Simulation summary

K4GeO4 (P-1, triclinic) by the learned potential PET-MAD, at its own relaxed structure and not DFT's → volume, as a learned potential alone relaxes it 18.03 Å³ per atom, formation energy, as a learned potential alone relaxes it -1.814 eV per atom, energy above rivals, as a learned potential alone relaxes it 17 meV per atom
Co4B3P (P21/m, monoclinic) by a learned potential, which relaxed it where DFT didn't → volume, as a learned potential alone relaxes it 8.60 Å³ per atom, formation energy, as a learned potential alone relaxes it -0.352 eV per atom, energy above rivals, as a learned potential alone relaxes it 66 meV per atom